Task: estimate the r²SCAN result for Fe on Al's site in RuAl in Pm-3m (remark: not checked against measurements).
Answer: heat of solution of iron (references: bulk Fe and bulk Al) 1.28 eV

Q: What does GGA-PBEsol give for CaCu2Si2 in #139 (remark: not checked against measurements)?
A: The ρ₀λ product along a (constant mean free path approximation) is 13.8 ×10⁻¹⁶ Ω m², the ρ₀λ product along c (constant mean free path approximation) is 9.53 ×10⁻¹⁶ Ω m² and the orientation-averaged ρ₀λ figure of merit in the constant-mean-free-path approximation is 12.0 ×10⁻¹⁶ Ω m².

Task: estimate the HSE06 ΔSCF result for an N atom (bonded to 1 Al at 1.81 Å and 2 Ga at 1.85 Å; 3.7 Å from the defect's centre; 1.0 Å into the Al0.25Ga0.75N from the interface at the N face (000-1) of Al0.25Ga0.75N) at an N vacancy (charge -1; 2.3 Å into the amorphous Si3N4 from the interface at the N face (000-1) of Al0.25Ga0.75N) in a stack of Al0.25Ga0.75N capped with Si3N4 on its polar surfaces (remark: atoms' shifts narrowly missed their lab check; one small model of the interface; includes a wider rearrangement of the stack; a bond of the stack has broken).
Answer: N 1s core-level shift relative to the mean binding energy inside defect-free Al0.25Ga0.75N -1.85 eV

Task: estimate the harmonic transition-state theory on r2SCAN+rVV10//rev-vdW-DF2 result for the bond-breaking step NH3* → NH2* + H* on chlorine-precovered molybdenum (110), 8.9 Cl nm⁻² (1.12 nm² cell) (remark: the same calculation in rev-vdW-DF2 missed its lab check on clean surfaces' barriers; the layer rearranges into a higher form than its reference, and a lower one may exist; the barrier may be too high, as the path starts above the reactants' lowest state).
Answer: base-10 logarithm of the forward reaction rate constant in s⁻¹ at 200 °C 2.0, base-10 logarithm of the forward reaction rate constant in s⁻¹ at 300 °C 3.8, base-10 logarithm of the forward reaction rate constant in s⁻¹ at 400 °C 5.1 and log₁₀(k_−1/s⁻¹), reverse step, per site with θ = 1 for each reacting adsorbate, T = 300 °C 3.6

Q: What does r2SCAN-D4/SMD//B3LYP-D4 with no outer waters give for the aqueous equilibrium [Mn(H2O)6]²⁺ + H2PO4⁻ ⇌ [Mn(H2PO4)(H2O)5]⁺ + H2O (ligand, in any protonation state: phosphate) (remark: the same calculation in ωB97M-V/SMD missed its lab check; the method's mean absolute error on like measurements is 8.8 log units)?
A: The log10 of the stability constant at 25 °C is 5.9.

Task: estimate the HSE result for a Mo substitutional on Hf (Mo_{Hf}) in monoclinic hafnium(IV) oxide in #14 (charge -2, spin 1, about C1 symmetry, nucleus: O with 2 Hf at 2.01 to 2.03 Å and 1 Mo at 2.06 Å, 2.06 Å from the atom with the most spin) (remark: this charge is never the stable one).
Answer: principal component of A(¹⁷O) with the smallest absolute value -1.50 MHz, intermediate-magnitude principal value of the ¹⁷O hyperfine tensor -3.79 MHz, ¹⁷O HFC principal value Aii (greatest in magnitude) 5.79 MHz and core-polarization contribution to the ¹⁷O isotropic hyperfine coupling constant 2.58 MHz

Q: What does HSE06 on r2SCAN geometries give for an O atom (neighbours Zn at 1.86 Å (which has 2 O), Ga at 1.87 Å (5 O), Zn at 1.97 Å (4 O); 1.79 Å from the defect) at an O vacancy holding one H (charge 0; as H on metal; the missing O was bonded to 2 Ga and 1 Zn; nearest metals Zn at 1.4 Å, Ga at 1.9 Å, Ga at 2.3 Å, Zn at 3.1 Å and Zn at 3.7 Å) in amorphous In-Ga-Zn-O (In:Ga:Zn = 1:3:2) (remark: not checked against measurements; a learned potential made the glass; this form is never the stable one in HSE06)?
A: The one-third of the trace of the ¹⁷O hyperfine tensor is -33.1 MHz, the principal value of A(¹⁷O) with the smallest magnitude is -19.6 MHz, the ¹⁷O hyperfine principal value (intermediate in magnitude) is -20.3 MHz and the largest-magnitude principal component of the oxygen-17 hyperfine interaction is -59.4 MHz.

Task: estimate the B2GP-PLYP-D3(BJ)//ωB97X-D3(BJ) result for the gas-phase dissociative ionization e⁻ + BHMeCl → BHMe + Cl⁺ + 2 e⁻ (remark: not checked against measurements).
Answer: thermochemical onset at 0 K 18.16 eV

Task: estimate the HSE result for a nitrogen–gallium divacancy (V_{N}–V_{Ga}) in gallium mononitride (GaN) (charge -1, spin 1/2, about C1 symmetry, nucleus: Ga with 4 N at 1.95 Å, 3.49 Å from the atom with the most spin) (remark: the isotropic part lacks core polarization).
Answer: gallium-69 hyperfine parameter along the principal axis of weakest coupling -6.48 MHz, middle principal value of A(⁶⁹Ga) by magnitude -7.73 MHz and largest-magnitude principal value of the ⁶⁹Ga hyperfine tensor -8.07 MHz

Q: What does ωB97M-V//r2SCAN+rVV10 give for the reaction Si-H* + Ru(chd)(CO)3 → Si-Ru(CO)3(chd·H)* (Ru(chd)(CO)3 = tricarbonyl(1,3-cyclohexadiene)ruthenium) on Si(100)-(2×1), with one H on each dimer atom (1.18 nm² cell) (remark: not checked against measurements)?
A: The adsorbed-product state energy with respect to the isolated reactants is -0.29 eV.

Q: What does r²SCAN give for low-density a-InGaZnO4 (4.75 g/cm³) with interstitial H (mean over O sites bonded to 1 In + 2 Zn) (remark: a learned potential made the glass; not checked against measurements)?
A: The ΔE vs the average O site for the +1 charge state is -0.38 eV.

Task: estimate the r2SCAN-D4//ωB97X-D3(BJ) result for the gas-phase reaction HfCl4 + Si(CH3)(OSiH3)3 → Hf(CH3)Cl3 + SiCl(OSiH3)3 (second reactant: a molecular model of a methyl; surface modeled: a low-k organosilicate) (remark: not checked against measurements).
Answer: enthalpy change of the reaction at 298 K 94.8 kJ mol⁻¹